First-principles data

crystal  symmetry  measured  functional  remark  bulk over shear modulus  longitudinal sound speed [km/s]  transverse sound speed [km/s]  mean sound speed [km/s]  Debye temperature [K]  minimum lattice thermal conductivity [W/(m K)]
Au₄Pd₃Y  Immm  -  r2SCAN  metallic, and in good metals electrons carry most of the heat  3.91  3.68  1.61  1.82  209  0.57
TlBa2(OH)7  C2/c  -  r2SCAN  -  2.67  3.67  1.83  2.06  268  0.78
Ba2LaInTe5  Cmc21  -  r2SCAN+rVV10  -  1.86  3.07  1.72  1.91  170  0.32
C₁₁H₇Cl₂NS  P2₁  -  r2SCAN+rVV10  -  2.28  3.38  1.78  1.99  262  0.75
NH4ZnBP2O8  P-1  -  r2SCAN  -  2.13  5.26  2.82  3.15  431  1.3
AlKSb₄  Pnma  -  r2SCAN+rVV10  -  1.44  3.27  1.97  2.18  202  0.39
Mn₂Co₂MgO₈  Imm2  -  r2SCAN+U  -  2.17  7.35  3.93  4.39  603  1.8
Ba3Ag2In9  Immm  -  r2SCAN  metallic, and in good metals electrons carry most of the heat  1.59  3.31  1.94  2.15  210  0.43
Ca₅Sr₃Te₈  R3̄m  -  r2SCAN+rVV10  -  1.55  4.03  2.37  2.63  242  0.47
K2LaNb5O15  P4/mbm  -  r2SCAN  -  1.85  7.68  4.31  4.79  598  1.6
Sn₂Sr₃Ba  Pmc2₁  -  r2SCAN  -  1.66  3.28  1.90  2.11  183  0.34
MnCs₃H₅  I4/mcm  -  r2SCAN  -  1.49  2.60  1.55  1.72  177  0.38
AuYSrS₃  Cmcm  -  r2SCAN  -  3.43  3.82  1.75  1.97  207  0.51
Au₃PtBa₈  C222  -  r2SCAN  metallic, and in good metals electrons carry most of the heat  1.91  2.16  1.20  1.33  108  0.19
Mg14InSn  P4/mmm  -  r2SCAN  metallic, and in good metals electrons carry most of the heat  1.80  5.29  2.99  3.32  351  0.79
Ba2Zn3Ga4Sn  P-4m2  -  r2SCAN  metallic, and in good metals electrons carry most of the heat  1.87  3.76  2.10  2.34  245  0.55
RbCuC2  P42/mmc  -  r2SCAN  -  2.21  4.16  2.21  2.47  252  0.56
CdSb₂  I4₁22  -  r2SCAN+rVV10  -  2.29  3.02  1.59  1.77  167  0.35
Al₃ErC₃  P6₃/mmc  -  r2SCAN  -  1.14  8.25  5.25  5.77  744  2.0
FeZrSi₂  Cmce  -  r2SCAN  metallic, and in good metals electrons carry most of the heat  1.34  6.90  4.22  4.66  571  1.4
Ti₂Te₃  P2₁/m  -  r2SCAN+rVV10  metallic, and in good metals electrons carry most of the heat  1.56  3.85  2.26  2.51  254  0.54
SnNi₂Ba  Pmmn  -  r2SCAN  metallic, and in good metals electrons carry most of the heat  2.68  3.58  1.79  2.00  209  0.49
thallium monotelluride (TlTe)  I4/mcm  -  r2SCAN+rVV10  metallic, and in good metals electrons carry most of the heat  2.17  2.51  1.34  1.50  140  0.28
RhCo₄  I4/m  -  r2SCAN  metallic, and in good metals electrons carry most of the heat  2.17  5.93  3.16  3.54  464  1.3
Pt₂ZrY₂  P4/mbm  -  r2SCAN  metallic, and in good metals electrons carry most of the heat  3.49  3.99  1.82  2.05  216  0.53
SnLaSi  Cmcm  -  r2SCAN  metallic, and in good metals electrons carry most of the heat  1.85  4.39  2.46  2.74  272  0.58
elemental bismuth (Bi)  Cmmm  Bi (R-3m): longitudinal speed of sound 2200 m/s (polycrystal), transverse speed of sound 1.1 km/s (293 K, isotropic solid); Bi (rhombohedral, R-3m): Debye temperature 119 K  r2SCAN+rVV10  metallic, and in good metals electrons carry most of the heat  2.24  2.52  1.33  1.49  137  0.27
Au₂Fe₃  I4/mmm  -  r2SCAN  metallic, and in good metals electrons carry most of the heat  3.72  4.07  1.81  2.05  251  0.73
In₄AuPt₂  R3̄m  -  r2SCAN  metallic, and in good metals electrons carry most of the heat  4.68  3.34  1.36  1.54  165  0.43
Bi₂Ba₃  I4̄2d  -  r2SCAN+rVV10  -  1.61  2.67  1.56  1.73  144  0.25
V2RhPt9  P4/mmm  -  r2SCAN  metallic, and in good metals electrons carry most of the heat  2.39  4.64  2.41  2.69  327  0.87
InGeS₃  C2/m  -  r2SCAN+rVV10  -  1.89  3.70  2.06  2.30  242  0.54